indium zinc oxide (amorphous, 1 In per 2 Zn), O atom (bonded to 1 In and 3 Zn; 3.48 Å from the defect) at an O vacancy holding one H (charge -1; as H on metal; the missing O was bonded to 4 Zn; nearest metals Zn at 1.7 Å, Zn at 1.7 Å, Zn at 1.9 Å, Zn at 2.3 Å and Zn at 3.2 Å) by r2SCAN (remark: not checked against measurements; a learned potential made the glass; it may ionize in a larger cell; metals trap two of the electrons, and in HSE06 such forms are almost never as stable as charge +1; without the cell's charged background, about 0.2 eV higher per unit of positive charge; with the core hole its sign may differ) -> O 1s binding energy shift in the initial-state approximation, relative to the O mean in the pristine film -0.25 eV, initial-state O 1s core-level shift (CLS) from the same atom's binding energy in the pristine structure -0.23 eV
a-InGaZnO (In:Ga:Zn = 3:1:1), O atom (bonded to 3 In and 1 Ga; 3.76 Å from the defect) at an O vacancy holding two H (charge 0; as two H on metals; the missing O was bonded to 4 In; nearest metals In at 2.1 Å, In at 2.2 Å, In at 2.4 Å, In at 2.6 Å and In at 3.8 Å) by r2SCAN (remark: not checked against measurements; a learned potential made the glass; the structure isn't a minimum in HSE06; with the core hole its sign may differ) -> O 1s binding energy shift in the initial-state approximation, relative to the O mean in the pristine film 0.19 eV, initial-state O 1s core-level shift (CLS) from the same atom's binding energy in the pristine structure -0.09 eV
amorphous In-Ga oxide (In:Ga = 1:5), O atom (neighbours Ga at 1.86 Å (which has 4 O), Ga at 1.90 Å (4 O), In at 2.09 Å (5 O); 2.36 Å from the defect) at an O vacancy holding one H (charge +1; as H on metal; the missing O was bonded to 1 In and 2 Ga; nearest metals Ga at 1.7 Å, In at 2.1 Å, Ga at 2.3 Å, Ga at 3.2 Å and Ga at 3.4 Å) by r2SCAN (remark: not checked against measurements; a learned potential made the glass; without the cell's charged background, about 0.2 eV higher per unit of positive charge; with the core hole its sign may differ) -> O 1s binding energy shift in the initial-state approximation, relative to the O mean in the pristine film 0.70 eV, initial-state O 1s core-level shift (CLS) from the same atom's binding energy in the pristine structure 0.93 eV
amorphous Ga2O3, O atom (bonded to 2 Ga; to 3 Ga without the defect; 3.68 Å from the defect) at an O vacancy (charge 0; the missing O was bonded to 3 Ga; nearest metals Ga at 1.4 Å, Ga at 1.5 Å, Ga at 2.3 Å, Ga at 3.3 Å and Ga at 3.3 Å) by r2SCAN (remark: not checked against measurements; a learned potential made the glass; with the core hole its sign may differ) -> O 1s binding energy shift in the initial-state approximation, relative to the O mean in the pristine film -1.29 eV, initial-state O 1s core-level shift (CLS) from the same atom's binding energy in the pristine structure -0.75 eV
gallium zinc oxide (amorphous, 1 Ga per 1 Zn), O atom (bonded to 1 Ga and 3 Zn; 3.59 Å from the defect) at an O vacancy (charge +2; the missing O was bonded to 2 Ga and 1 Zn; nearest metals Zn at 1.6 Å, Ga at 2.2 Å, Ga at 2.6 Å, Zn at 3.2 Å and Ga at 3.3 Å) by r2SCAN (remark: not checked against measurements; a learned potential made the glass; includes a lasting rearrangement of the glass; without the cell's charged background, about 0.2 eV higher per unit of positive charge; with the core hole its sign may differ) -> O 1s binding energy shift in the initial-state approximation, relative to the O mean in the pristine film 0.52 eV, initial-state O 1s core-level shift (CLS) from the same atom's binding energy in the pristine structure 0.06 eV
gallium zinc oxide (amorphous, 1 Ga per 5 Zn), O atom (bonded to 1 Ga and 3 Zn; 2.95 Å from the defect) at an O vacancy (charge 0; the missing O was bonded to 4 Zn; nearest metals Zn at 1.5 Å, Zn at 1.8 Å, Zn at 1.9 Å, Zn at 2.5 Å and Zn at 3.3 Å) by r2SCAN (remark: not checked against measurements; a learned potential made the glass; with the core hole its sign may differ) -> O 1s binding energy shift in the initial-state approximation, relative to the O mean in the pristine film 0.31 eV, initial-state O 1s core-level shift (CLS) from the same atom's binding energy in the pristine structure 0.17 eV
indium zinc oxide (amorphous, 2 In per 1 Zn), O atom (bonded to 4 In; 2.64 Å from the defect) at an O vacancy with one H 3.3 Å away (charge -1; as H on metal; the missing O was bonded to 3 In and 1 Zn; the metals nearest to the vacant site are In at 1.8 Å, In at 1.9 Å, In at 2.0 Å, In at 3.4 Å and In at 3.5 Å) by r2SCAN (remark: not checked against measurements; a learned potential made the glass; metals trap two of the electrons, and in HSE06 such forms are almost never as stable as charge +1; without the cell's charged background, about 0.2 eV higher per unit of positive charge; with the core hole its sign may differ) -> O 1s binding energy shift in the initial-state approximation, relative to the O mean in the pristine film 0.31 eV, initial-state O 1s core-level shift (CLS) from the same atom's binding energy in the pristine structure 0.06 eV
indium gallium oxide (amorphous, 1 In per 2 Ga), O atom (bonded to 3 In and 1 Ga; 3.68 Å from the defect) at an O vacancy holding two H (charge +2; as one H on metal and a hydroxyl; the missing O was bonded to 3 Ga; nearest metals Ga at 1.8 Å, Ga at 2.3 Å, Ga at 2.7 Å, Ga at 3.0 Å and Ga at 3.0 Å) by r2SCAN (remark: not checked against measurements; a learned potential made the glass; without the cell's charged background, about 0.2 eV higher per unit of positive charge; with the core hole its sign may differ) -> O 1s binding energy shift in the initial-state approximation, relative to the O mean in the pristine film 0.11 eV, initial-state O 1s core-level shift (CLS) from the same atom's binding energy in the pristine structure 0.07 eV
gallium zinc oxide (amorphous, 2 Ga per 1 Zn), O atom (neighbours Ga at 1.97 Å (which has 4 O), Zn at 1.97 Å (4 O), Zn at 2.10 Å (4 O), Zn at 2.11 Å (4 O); 3.89 Å from the defect) at an O vacancy (charge 0; the missing O was bonded to 3 Ga; nearest metals Ga at 1.6 Å, Ga at 1.7 Å, Zn at 3.4 Å, Zn at 3.4 Å and Ga at 3.5 Å) by r2SCAN (remark: not checked against measurements; a learned potential made the glass; includes a lasting rearrangement of the glass; with the core hole its sign may differ) -> O 1s binding energy shift in the initial-state approximation, relative to the O mean in the pristine film 0.73 eV, initial-state O 1s core-level shift (CLS) from the same atom's binding energy in the pristine structure 0.85 eV
indium zinc oxide (amorphous, 5 In per 1 Zn), O atom (bonded to 3 In; 2.69 Å from the defect) at an O vacancy holding two H (charge 0; as two H on metals; the missing O was bonded to 3 In; nearest metals In at 1.8 Å, In at 2.3 Å, In at 2.4 Å, In at 3.1 Å and In at 3.3 Å) by r2SCAN (remark: not checked against measurements; a learned potential made the glass; with the core hole its sign may differ) -> O 1s binding energy shift in the initial-state approximation, relative to the O mean in the pristine film -0.31 eV, initial-state O 1s core-level shift (CLS) from the same atom's binding energy in the pristine structure 0.02 eV
amorphous Ga-Zn oxide (Ga:Zn = 5:1), O atom (bonded to 3 Ga; 2.83 Å from the defect) at an O vacancy holding two H (charge +2; as one H on metal and a hydroxyl; the missing O was bonded to 3 Ga; nearest metals Ga at 1.8 Å, Ga at 1.8 Å, Ga at 2.5 Å, Ga at 3.3 Å and Ga at 3.4 Å) by r2SCAN (remark: not checked against measurements; a learned potential made the glass; without the cell's charged background, about 0.2 eV higher per unit of positive charge; with the core hole its sign may differ) -> O 1s binding energy shift in the initial-state approximation, relative to the O mean in the pristine film 1.06 eV, initial-state O 1s core-level shift (CLS) from the same atom's binding energy in the pristine structure 0.22 eV
a-InGaZnO (In:Ga:Zn = 3:2:1), O atom (bonded to 1 In, 1 Ga and 1 Zn; 2.62 Å from the defect) at interstitial H (charge -1; as H on metal; nearest metals In at 1.8 Å, Ga at 2.5 Å, Zn at 2.7 Å, In at 3.0 Å and Ga at 3.1 Å) by r2SCAN (remark: not checked against measurements; a learned potential made the glass; usually not the lowest form at this charge; without the cell's charged background, about 0.2 eV higher per unit of positive charge; with the core hole its sign may differ) -> O 1s binding energy shift in the initial-state approximation, relative to the O mean in the pristine film -0.45 eV, initial-state O 1s core-level shift (CLS) from the same atom's binding energy in the pristine structure -0.08 eV
a-InGaZnO (In:Ga:Zn = 2:3:1), O atom (bonded to 1 In, 2 Ga and 1 Zn; 2.41 Å from the defect) at an O vacancy with one H 2.1 Å away (charge -1; as H on metal; the missing O was bonded to 1 In and 2 Ga; the metals nearest to the vacant site are Ga at 1.6 Å, Ga at 1.6 Å, In at 2.3 Å, Ga at 3.5 Å and Ga at 3.8 Å) by r2SCAN (remark: not checked against measurements; a learned potential made the glass; metals trap two of the electrons, and in HSE06 such forms are almost never as stable as charge +1; without the cell's charged background, about 0.2 eV higher per unit of positive charge; with the core hole its sign may differ) -> O 1s binding energy shift in the initial-state approximation, relative to the O mean in the pristine film 1.22 eV, initial-state O 1s core-level shift (CLS) from the same atom's binding energy in the pristine structure 0.14 eV
gallium zinc oxide (amorphous, 1 Ga per 2 Zn), O atom (bonded to 1 Ga and 3 Zn; 2.88 Å from the defect) at interstitial H (charge -1; as H on metal; nearest metals Zn at 1.6 Å, Zn at 1.7 Å, Ga at 2.5 Å, Zn at 2.9 Å and Zn at 2.9 Å) by r2SCAN (remark: not checked against measurements; a learned potential made the glass; usually not the lowest form at this charge; includes a lasting rearrangement of the glass; without the cell's charged background, about 0.2 eV higher per unit of positive charge; with the core hole its sign may differ) -> O 1s binding energy shift in the initial-state approximation, relative to the O mean in the pristine film -0.01 eV, initial-state O 1s core-level shift (CLS) from the same atom's binding energy in the pristine structure 0.21 eV
a-InGaZnO (In:Ga:Zn = 3:1:2), O atom (bonded to 1 In and 2 Ga; 3.21 Å from the defect) at interstitial H (charge +1; as a hydroxyl; nearest metals Zn at 2.4 Å, Zn at 2.5 Å, Zn at 2.7 Å, Zn at 2.8 Å and Ga at 3.1 Å) by r2SCAN (remark: not checked against measurements; a learned potential made the glass; without the cell's charged background, about 0.2 eV higher per unit of positive charge; with the core hole its sign may differ) -> O 1s binding energy shift in the initial-state approximation, relative to the O mean in the pristine film 0.23 eV, initial-state O 1s core-level shift (CLS) from the same atom's binding energy in the pristine structure 0.10 eV
indium zinc oxide (amorphous, 1 In per 5 Zn), O atom (bonded to 4 Zn; 3.14 Å from the defect) at interstitial H (charge +1; as a hydroxyl; nearest metals Zn at 2.3 Å, Zn at 2.4 Å, Zn at 2.6 Å, Zn at 2.7 Å and Zn at 2.8 Å) by r2SCAN (remark: not checked against measurements; a learned potential made the glass; includes a lasting rearrangement of the glass; without the cell's charged background, about 0.2 eV higher per unit of positive charge; with the core hole its sign may differ) -> O 1s binding energy shift in the initial-state approximation, relative to the O mean in the pristine film -0.19 eV, initial-state O 1s core-level shift (CLS) from the same atom's binding energy in the pristine structure -0.20 eV
a-InGaZnO (In:Ga:Zn = 2:1:3), O atom (of a hydroxyl; neighbours Zn at 2.06 Å (which has 4 O), Zn at 2.07 Å (4 O), In at 2.27 Å (5 O); H at 0.967 Å; 0.97 Å from the defect) at an O vacancy holding two H (charge +2; as one H on metal and a hydroxyl; the missing O was bonded to 3 In and 1 Zn; nearest metals In at 2.1 Å, In at 2.1 Å, Zn at 2.5 Å, In at 2.6 Å and Zn at 3.2 Å) by r2SCAN (remark: not checked against measurements; a learned potential made the glass; without the cell's charged background, about 0.2 eV higher per unit of positive charge; with the core hole its sign may differ) -> O 1s binding energy shift in the initial-state approximation, relative to the O mean in the pristine film 1.19 eV, initial-state O 1s core-level shift (CLS) from the same atom's binding energy in the pristine structure 1.33 eV
a-InGaZnO (In:Ga:Zn = 2:1:2), O atom (bonded to 3 In and 1 Zn; 3.20 Å from the defect) at interstitial H (charge +1; as a hydroxyl; nearest metals Zn at 2.5 Å, Zn at 2.6 Å, In at 2.8 Å, In at 2.8 Å and In at 3.2 Å) by r2SCAN (remark: not checked against measurements; a learned potential made the glass; includes a lasting rearrangement of the glass; without the cell's charged background, about 0.2 eV higher per unit of positive charge; with the core hole its sign may differ) -> O 1s binding energy shift in the initial-state approximation, relative to the O mean in the pristine film 0.19 eV, initial-state O 1s core-level shift (CLS) from the same atom's binding energy in the pristine structure 0.33 eV
indium gallium oxide (amorphous, 2 In per 1 Ga), O atom (bonded to 2 In and 2 Ga; 3.44 Å from the defect) at an O vacancy (charge 0; the missing O was bonded to 4 In; nearest metals In at 1.6 Å, In at 2.2 Å, In at 2.2 Å, In at 2.6 Å and In at 3.6 Å) by r2SCAN (remark: not checked against measurements; a learned potential made the glass; with the core hole its sign may differ) -> O 1s binding energy shift in the initial-state approximation, relative to the O mean in the pristine film 0.26 eV, initial-state O 1s core-level shift (CLS) from the same atom's binding energy in the pristine structure -0.12 eV
a-InGaZnO (In:Ga:Zn = 1:3:6), O atom (bonded to 1 In, 1 Ga and 2 Zn; 3.31 Å from the defect) at an O vacancy holding two H (charge +2; as one H on metal and a hydroxyl; the missing O was bonded to 4 Zn; nearest metals Zn at 1.8 Å, Zn at 2.1 Å, Zn at 2.7 Å, Zn at 2.9 Å and Ga at 3.5 Å) by r2SCAN (remark: not checked against measurements; a learned potential made the glass; without the cell's charged background, about 0.2 eV higher per unit of positive charge; with the core hole its sign may differ) -> O 1s binding energy shift in the initial-state approximation, relative to the O mean in the pristine film 0.37 eV, initial-state O 1s core-level shift (CLS) from the same atom's binding energy in the pristine structure 0.07 eV
a-InGaZnO (In:Ga:Zn = 1:4:1), O atom (bonded to 3 Ga; 3.53 Å from the defect) at an O vacancy (charge 0; the missing O was bonded to 2 Ga and 1 Zn; nearest metals Ga at 1.5 Å, Ga at 1.6 Å, Zn at 2.7 Å, Ga at 3.0 Å and Ga at 3.5 Å) by r2SCAN (remark: not checked against measurements; a learned potential made the glass; with the core hole its sign may differ) -> O 1s binding energy shift in the initial-state approximation, relative to the O mean in the pristine film 0.60 eV, initial-state O 1s core-level shift (CLS) from the same atom's binding energy in the pristine structure 0.14 eV
amorphous In-Ga-Zn oxide (In:Ga:Zn = 5:1:6), O atom (bonded to 1 In, 1 Ga and 1 Zn; 3.81 Å from the defect) at an O vacancy with one H 2.7 Å away (charge -1; as H on metal; the missing O was bonded to 2 In and 2 Zn; the metals nearest to the vacant site are In at 1.7 Å, Zn at 1.9 Å, In at 2.0 Å, Zn at 2.7 Å and Ga at 3.6 Å) by r2SCAN (remark: not checked against measurements; a learned potential made the glass; it may ionize in a larger cell; metals trap two of the electrons, and in HSE06 such forms are almost never as stable as charge +1; without the cell's charged background, about 0.2 eV higher per unit of positive charge; with the core hole its sign may differ) -> O 1s binding energy shift in the initial-state approximation, relative to the O mean in the pristine film -0.20 eV, initial-state O 1s core-level shift (CLS) from the same atom's binding energy in the pristine structure -0.07 eV
amorphous In-Ga oxide (In:Ga = 1:1), O atom (bonded to 2 In and 2 Ga; 2.81 Å from the defect) at an O vacancy holding one H (charge -1; as H on metal; the missing O was bonded to 2 In and 1 Ga; nearest metals Ga at 1.5 Å, In at 1.8 Å, In at 2.3 Å, Ga at 3.0 Å and Ga at 3.3 Å) by r2SCAN (remark: not checked against measurements; a learned potential made the glass; it may ionize in a larger cell; metals trap two of the electrons, and in HSE06 such forms are almost never as stable as charge +1; without the cell's charged background, about 0.2 eV higher per unit of positive charge; with the core hole its sign may differ) -> O 1s binding energy shift in the initial-state approximation, relative to the O mean in the pristine film 0.65 eV, initial-state O 1s core-level shift (CLS) from the same atom's binding energy in the pristine structure 0.10 eV
indium gallium oxide (amorphous, 3 In per 1 Ga), O atom (bonded to 3 In and 1 Ga; 2.52 Å from the defect) at an O vacancy holding one H (charge -1; as H on metal; the missing O was bonded to 3 In and 1 Ga; nearest metals Ga at 1.7 Å, In at 1.9 Å, In at 2.4 Å, In at 2.5 Å and In at 3.6 Å) by r2SCAN (remark: not checked against measurements; a learned potential made the glass; it may ionize in a larger cell; metals trap two of the electrons, and in HSE06 such forms are almost never as stable as charge +1; without the cell's charged background, about 0.2 eV higher per unit of positive charge; with the core hole its sign may differ) -> O 1s binding energy shift in the initial-state approximation, relative to the O mean in the pristine film -0.36 eV, initial-state O 1s core-level shift (CLS) from the same atom's binding energy in the pristine structure -0.12 eV
indium zinc oxide (amorphous, 1 In per 1 Zn), O atom (neighbours Zn at 2.04 Å (which has 3 O), In at 2.10 Å (6 O), In at 2.15 Å (5 O); 2.36 Å from the defect) at an O vacancy with one H 2.2 Å away (charge -1; as H on metal; the missing O was bonded to 2 In and 1 Zn; the metals nearest to the vacant site are Zn at 1.7 Å, In at 1.7 Å, In at 1.9 Å, Zn at 3.1 Å and Zn at 3.5 Å) by r2SCAN (remark: not checked against measurements; a learned potential made the glass; it may ionize in a larger cell; metals trap two of the electrons, and in HSE06 such forms are almost never as stable as charge +1; without the cell's charged background, about 0.2 eV higher per unit of positive charge; with the core hole its sign may differ) -> O 1s binding energy shift in the initial-state approximation, relative to the O mean in the pristine film -0.23 eV, initial-state O 1s core-level shift (CLS) from the same atom's binding energy in the pristine structure -0.25 eV